First-principles data

amorphous Ga-Zn oxide (Ga:Zn = 5:1), Ga atom (with a share of the trapped electrons; neighbours O at 1.85, 1.88 and 1.90 Å; nearest metal Ga at 2.45 Å; 1.61 Å from the defect) at an O vacancy (charge 0; the missing O was bonded to 2 Ga and 1 Zn; nearest metals Ga at 1.6 Å, Ga at 1.6 Å, Zn at 2.3 Å, Ga at 2.9 Å and Ga at 3.2 Å); LAK ΔSCF on r2SCAN geometries (remark: not checked against measurements; a learned potential made the glass); Ga 2p core-level shift (CLS) from the mean Ga binding energy in the pristine film: -0.60 eV
α-cristobalite SiO₂(101) with single silanols (one OH per surface Si) at 4.9 per nm², reaction O-SiH2I* + H2O → O-SiH2(OH)* + HI (co-reactant's ligand exchange; following O-H* + SiH2I2 → O-SiH2I* + HI; the grafted Si is bonded to one O of the surface), 1.63 nm² cell; transition-state theory on ωB97M-V//r2SCAN+rVV10 with a CCSD(T) cluster correction (remark: r2SCAN+rVV10 missed its lab check on barriers); log rate (base 10, s⁻¹ per free site) with the gas at 1 Torr as the initial state, at 100 °C: -0.4; log rate (base 10, s⁻¹ per free site) with the gas at 1 Torr as the initial state, at 200 °C: -0.2; log rate (base 10, s⁻¹ per free site) with the gas at 1 Torr as the initial state, at 300 °C: 0.0; log rate (base 10, s⁻¹ per free site) with the gas at 1 Torr as the initial state, at 400 °C: 0.2; log10 of the surface reaction rate constant in s⁻¹, starting from the adsorbed state, at 100 °C: 2.8; log10 of the surface reaction rate constant in s⁻¹, starting from the adsorbed state, at 200 °C: 4.7